Relaxed structures from a DFT study of these cases:
- H2 adsorbed on amorphous WO3 with 4.1 OH per nm² (a model of tungsten's native oxide), carrying the product of O-H* + Ru(C6H6)(chd) → O-Ru(C6H6)(chd·H)*
- the reaction Ru(C6H6)(chd·H)* + H2 → Ru(chd·H)(H2)* + C6H6 (with the co-reactant's H-H bond parted) on amorphous WO3 with 4.1 OH per nm² (a model of tungsten's native oxide), carrying the product of O-H* + Ru(C6H6)(chd) → O-Ru(C6H6)(chd·H)*
- the reaction Ru(C6H6)(chd·H)* + H2 → RuH(C6H6)* + chd·H2 on amorphous WO3 with 4.1 OH per nm² (a model of tungsten's native oxide), carrying the product of O-H* + Ru(C6H6)(chd) → O-Ru(C6H6)(chd·H)*

They can include metastable forms and reference structures, such as a clean host or a free molecule. Learned potentials proposed many of the starting structures, and made any amorphous part.

A slab (C6H12O75RuW24), relaxed in r2SCAN+rVV10 with the first 41 atoms held:
118
Lattice="13 0 0 -6.5 11.2583 0 0 0 30" pbc="T T F"
O 9.265 6.312 6
O 4.03 7.802 6.834
O 5.082 1.396 6.901
O 6.802 7.093 6.996
W 8.525 6.497 7.505
O 9.619 2.319 7.848
W 5.19 7.299 7.954
O -4.59 11.031 8.09
O 8.461 4.839 8.161
O -3.351 7.589 8.39
W 5.209 1.922 8.495
O -0.436 8.037 8.542
O 4.078 3.421 8.591
O 6.772 2.964 8.651
O 0 2.267 8.779
O 4.562 5.848 8.786
O 1.914 5.646 9.039
W 8.707 3.062 9.056
O 5.324 8.605 9.173
O 6.236 0.538 9.312
O -2.498 9.728 9.434
O 3.776 1.086 9.534
O 7.17 6.813 9.628
W -1.751 8.041 9.59
W 3.144 4.679 9.686
W -3.952 10.958 9.659
O -5.116 9.355 10.006
O -2.032 6.262 10.066
O 8.383 1.628 10.191
O 9.856 3.882 10.182
O 2.038 3.284 10.321
W 0.402 2.379 10.408
O 1.269 0.734 10.642
W 6.707 8.163 10.662
O -0.513 4.042 10.75
W 7.045 0.512 11.014
O 11.819 1.503 11.228
O 2.555 7.682 11.188
O 1.342 10.29 11.179
O 3.686 5.254 11.292
O -0.996 8.367 11.286
O 5.698 9.823 11.379
W -1.938 4.926 11.472
O 5.242 7.285 11.627
O 5.37 0.196 11.742
O -3.504 10.408 11.787
O 9.208 5.736 11.929
O 7.685 7.835 12.195
W 5.099 11.248 12.232
O -1.008 6.119 12.447
W 3.579 7.036 12.36
O 7.242 1.66 12.522
O 3.237 1.687 12.682
O 3.444 10.984 12.729
O 10.636 3.768 12.795
W 3.889 0.14 12.959
O 0.605 2.841 12.953
W -0.721 8.167 13.163
W 8.807 6.754 13.337
O -2.745 7.772 13.271
O 1.005 8.666 13.381
O 2.387 5.978 13.494
O 3.573 8.44 13.584
O 12.54 0.08 13.709
O -1.353 9.714 13.66
O 7.253 5.838 14.064
O 4.655 5.856 14.133
O 5.319 0.925 14.245
W 6.818 1.885 14.336
O 8.614 2.879 14.329
O 6.082 3.469 14.436
O 7.944 0.005 14.471
O 9.742 5.533 14.48
W 2.405 9.765 14.455
W 0.688 3.242 14.632
O -3.679 10.882 14.55
O 2.567 3.49 14.824
W 10.131 3.686 14.809
O -0.687 7.163 14.814
O 8.229 8.171 14.819
O -0.944 4.046 14.905
H -1.466 6.588 14.919
O 10.848 1.822 15.021
W 3.07 5.308 15.132
O 3.974 10.443 15.342
W 6.09 5.474 15.432
H 0.45 5.82 15.412
O 0.389 1.765 15.597
O 1.078 5.076 15.561
W -4.619 9.747 15.615
W 11.77 0.451 15.788
O 1.824 8.985 15.876
O 6.742 10.41 16.069
O 4.442 4.671 16.197
H 2.314 7.559 16.209
O 7.111 1.802 16.255
O 2.881 6.736 16.258
O 6.121 6.918 16.322
O 9.804 3.993 16.516
H 7.681 1.117 16.618
H 7.165 3.454 16.643
O 7.148 4.445 16.693
H 8.936 6.209 16.659
O -3.744 9.496 17.059
O 11.444 0.726 17.432
Ru 8.819 5.161 17.848
H -2.531 7.38 18.665
H 7.993 7.749 18.854
H -1.59 5.116 19.138
C -3.167 6.595 19.053
C 8.427 6.808 19.165
C -2.638 5.31 19.328
C 7.599 5.725 19.535
H 6.524 5.846 19.49
C 9.528 4.261 19.839
C 8.155 4.467 19.94
H 9.954 3.286 20.04
H 7.499 3.656 20.23
